DFT results

RPA@r2SCAN gives Rb (I4/mmm) an E − E_bcc of 0.88 meV atom⁻¹.